Ni6BSi2 (P-62m), +1.6% biaxial strain in the (10-10) plane; DFT (LDA); DOS within ~0.2 eV of EF 0.435 states/eV per atom; strain energy 4.870 meV atom⁻¹; average in-plane stress (tensile positive) 4.958 GPa
BiAlPAs (Pmm2); SevenNet-0 (machine-learned potential) (remark: without LO-TO splitting); highest optical phonon frequency at Γ 399 cm^-1